Within rVV10, In$_{2}$Sb$_{2}$S$_{3}$Te$_{3}$ (R$\bar{3}$m) (in the Bi$_{2}$Sb$_{2}$S$_{3}$Te$_{3}$ lattice) (remark: without LO-TO splitting) is found to have a highest optical phonon frequency at Γ of 204 cm^-1. Within MACE-MPA-0 (machine-learned potential), the barium lanthanum bismuth oxide Ba$_{2}$LaBiO$_{6}$ (R$\bar{3}$) (remark: without LO-TO splitting) is found to have a highest optical phonon frequency at Γ of 629 cm^-1. Within PET-OMat-S (machine-learned potential), the Rh-Au compound Rh$_{5}$Au (P4/mmm) (in the Pt$_{5}$Au lattice) (remark: without LO-TO splitting) is found to have a highest optical phonon frequency at Γ of 187 cm^-1. Within BEEF-vdW, the lithium yttrium palladium silicide LiYPdSi (F$\bar{4}$3m) (remark: without LO-TO splitting) is found to have a highest optical phonon frequency at Γ of 393 cm^-1. Within LDA, the Mg-Pt-Al compound MgPt$_{2}$Al (P4/mmm) (remark: without LO-TO splitting) is found to have a highest optical phonon frequency at Γ of 345 cm^-1. Within r2SCAN, the magnesium yttrium silicide Mg$_{2}$YSi$_{2}$ (P4/mmm) ((001) in-plane biaxial strain of +1.6%, no out-of-plane cell relaxation) (remark: without LO-TO splitting) is found to have a highest optical phonon frequency at Γ of 476 cm^-1. Ag$_{2}$SbS$_{3}$ (Imm2) was studied in r2SCAN (remark: without LO-TO splitting), where its highest optical phonon frequency at Γ equals 330 cm^-1. Ge$_{2}$Bi$_{2}$O$_{5}$ (P$\bar{3}$m1) was studied in LDA (remark: without LO-TO splitting), where its highest optical phonon frequency at Γ equals 385 cm^-1.